Compound  Space group  System  Functional  Remark  Surface energy σ [J m⁻²]
KScMo3O8  No. 186  (10-10) slab  r2SCAN+U  -  0.98
KHTe  Pbca  (101) surface  r2SCAN+rVV10  -  0.22
K2TiTeO6  No. 225  (3 1 1) slab  r2SCAN  may be polar  1.02
PbTi3O7  I-4m2  (100) surface  r2SCAN  -  0.75
Na2SnGeS3  Cm  (021) surface  r2SCAN  may be polar  0.35
C10H17  P-1  (111) surface  r2SCAN+rVV10  -  0.10
AlSi2As  No. 160  (01-12) slab  r2SCAN  may be polar  1.23
Pd5Au2O8  No. 2  (0 0 1) slab  r2SCAN  -  0.95